DFT results

compound & space group & case & theory & remark & result \\
\hline
the aqueous cleavage of the Al-O bond of Al(OH)F(H2O)-OAl(OH)2(H2O) (a cluster model of Al2O3) by HF with H3O⁺ & - & 3 further explicit waters, etchant at 1 mol/L, its parts already together, a path on which the metal first binds the new group & ωB97M-V/SMD//B3LYP-D4 & this method missed its lab check; the change with temperature is unreliable; the metal has fewer neighbors than in many solids, so may react far more easily than its film; the metal may hold too few waters; ωB97M-V's barriers on metals are below measured ones; forms with a further bridge, which can be much lower, were left out & activation free energy at 80 °C (largest rise from the reactants or any earlier minimum) 53.8 kJ mol⁻¹; log10 of the pseudo-first-order Eyring rate constant per bond in s⁻¹ at 80 °C and 1 mol/L preassociated etchant 4.9 \\
polar orthorhombic (space group No. 29) ZrO2 co-substituted with La (6.25% of cation sites) and Y (6.25% of cation sites) plus compensating O-site vacancies (3.12% of O sites) & - & 0 GPa, Zr28La2Y2O62 quasirandom supercell, single configuration & DFT-HSE06 & not checked against measurements; the polar phase is strongly distorted & bulk modulus K (VRH) 197 GPa; Hill average of the shear modulus, μH 79 GPa \\
decomposition of adsorbed Al(CH3)2Br to adsorbed Al(CH3)Br and adsorbed CH3 on the Mo(321) surface & - & - & r²SCAN+rVV10//rev-vdW-DF2 & this method puts whole depositions too far uphill & reaction energy with each species adsorbed separately -0.59 eV \\
gaseous Sn(CH2SiMe3)Cl3 & - & name: trichloro(trimethylsilylmethyl)tin & ωB97X-D3(BJ) & - & zero-point energy 3.892 eV \\
(Ca, Si) co-doped layered hexagonal AlN with 8.33% Ca and 8.33% Si on the cation sites, layers held flat & - & in-plane cell vectors of the wurtzite phase's (0001) plane scaled by +1% biaxial strain, one special quasi-random Al40Ca4Si4N48 cell & HSE06 on r²SCAN+rVV10 geometries & not checked against measurements & ΔE vs. wurtzite film 389.3 meV per formula unit \\
the gas-phase ion-pair formation e⁻ + IrCl2Br2 → IrClBr2⁺ + Cl⁻ + e⁻ & - & - & r²SCAN-D4//ωB97X-D3(BJ) & not checked against measurements; a ground state's spin is unsure & thermodynamic threshold (T = 0 K) 7.82 eV \\
interstitial H near the interface of nitrided SiO2 on 4H-SiC(11-20) & - & z = 1.5 Å into a-SiO2 (z = 0 at interface 2), nearest bonded atoms 1 N at q = +1 and 1 Si at q = -1 & DFT-HSE06 & one site in one model; shallow levels aren't counted; its depth differs with its charge & q(EF = E_VBM), 4H-SiC 1 e; q at EF = E_CBM (4H-SiC) -1 e \\
gas-phase dissociative electron attachment e⁻ + MoO2Cl(OtBu) → MoOCl(OtBu)⁻ + O & - & - & r²SCAN-D4//ωB97X-D3(BJ) & not checked against measurements & thermodynamic threshold (T = 0 K) 5.33 eV \\
Al3Li & No. 221 & interstitial Li & PBEsol + transition-state theory with r²SCAN vibrations & the same calculation in r2SCAN missed its lab check on diffusion in compounds & lg D of the migrating defect, D in cm² s⁻¹, 300 °C -3.9 \\
amorphous Ta2O5 with 4.7 OH per nm² & - & reaction [C4H12NSi]* + Ru(tmm)(CO)3 → [C4H12NSi]Ru(tmm)(CO)2* + CO (Ru(tmm)(CO)3 = tricarbonyl(trimethylenemethane)ruthenium) at a full inhibitor layer of bis(dimethylamino)dimethylsilane (bound by SiMe2(NMe2)2 + H* → SiC4H12N* + C2H7N; 3.1 per nm²), 1.27 nm² cell & r²SCAN+rVV10 & an unconfirmed saddle; one patch of a glass that a learned potential made; the slab has a lower form & r‡(Ru–N) for the reacting atoms 2.93 angstrom; r‡(Ru–C) for the reacting atoms 2.77 angstrom \\
amorphous gallium-zinc oxide (1:2 Ga:Zn) & - & O atom (bonded to 1 Ga and 3 Zn; 3.65 Å from the defect) at an O vacancy holding one H (charge +1; as H on metal; the missing O was bonded to 4 Zn; nearest metals Zn at 1.8 Å, Zn at 2.0 Å, Zn at 2.5 Å, Zn at 3.0 Å and Ga at 3.0 Å) & DFT-r2SCAN & not checked against measurements; a learned potential made the glass; without the cell's charged background, about 0.2 eV higher per unit of positive charge; with the core hole its sign may differ & initial-state O 1s core-level binding energy shift relative to the O average in the defect-free film 0.40 eV; O 1s binding energy shift in the initial-state approximation, relative to the same atom without the defect -0.06 eV \\
4H-SiC (P63mc) doped with phosphorus to 3.0×10²¹ cm⁻³ (6.25% of the carbon sites) & - & periodic supercell, dopant charge state q = 0, h site next to 4 Si, undoped r2SCAN cell parameters, site point group 3m, SOC not included & HSE06 on r²SCAN geometries & not checked against measurements & theoretical energy gap of the pure host crystal 3.137 eV \\